With MS2, we obtain for Pb<sub>5</sub>Sn<sub>2</sub>S<sub>5</sub>Se<sub>2</sub> in Cm a computed E<sub>gap</sub> (HOMO-LUMO) of 0.147 eV.
With HSE06, we obtain for a Nb<sub>W</sub> center in a sheet of WMoSSe<sub>3</sub> (1 in 6) a computed E<sub>gap</sub> (HOMO-LUMO) of 0.000 eV.
Calculations on a two-dimensional (2D) nanosheet of MnS<sub>2</sub> with LDA (remark: doubtful: the moment doesn't fit the electron count, so bands are partly filled on this k-mesh) yield a computed E<sub>gap</sub> (HOMO-LUMO) of 0.000 eV.
With DD-RSH-CAM, we obtain for a neutral v<sub>Na</sub> center in NaCd<sub>2</sub>GaO<sub>4</sub> in I-42m (40-atom cell) a computed E<sub>gap</sub> (HOMO-LUMO) of 0.000 eV.
With PBEsol, we obtain for HgZnTe<sub>2</sub> in Pna2<sub>1</sub> a computed E<sub>gap</sub> (HOMO-LUMO) of 0.195 eV.
Calculations on Ba<sub>2</sub>CuSi<sub>2</sub>O<sub>7</sub> in C2/c with HSE06 yield a computed E<sub>gap</sub> (HOMO-LUMO) of 3.657 eV and a maximum local spin moment of 0.771 Bohr magnetons.
With GW (G0W0 from r2SCAN), we obtain for a neutral v<sub>Ga</sub> center (site 2 of 2) in InGa<sub>4</sub>N<sub>5</sub> in Imm2 (30-atom cell) a computed E<sub>gap</sub> (HOMO-LUMO) of 0.747 eV.
Calculations on a neutral v<sub>Ni</sub> center in NiMn<sub>2</sub>O<sub>4</sub> in Imma (28-atom cell) with MS1 yield a computed E<sub>gap</sub> (HOMO-LUMO) of 0.090 eV.
Calculations on a neutral v<sub>In</sub> center (site 1 of 2) in In<sub>2</sub>Ga<sub>3</sub>PSb<sub>4</sub> in Cm (30-atom cell) with vdW-DF-cx yield a computed E<sub>gap</sub> (HOMO-LUMO) of 0.000 eV.
Calculations on an In<sub>Cd</sub> center (site 4 of 4) in Cd<sub>2</sub>ZnS<sub>2</sub>Te in P3m1 (6.25% In) with PBEsol (remark: doubtful: the moment doesn't fit the electron count, so bands are partly filled on this k-mesh) yield a computed E<sub>gap</sub> (HOMO-LUMO) of 0.000 eV.
With HSEsol, we obtain for a neutral La vacancy in La2ZrO5 in Cmcm (32-atom cell) a computed E<sub>gap</sub> (HOMO-LUMO) of 2.494 eV, a total spin moment m<sub>s</sub> of the cell of 1 Bohr magnetons and a maximum local spin moment of 0.692 Bohr magnetons.
Calculations on a Rh<sub>In</sub> center in antiperovskite Ti<sub>3</sub>InN (1 in 8) with LDA yield a computed E<sub>gap</sub> (HOMO-LUMO) of 0.000 eV.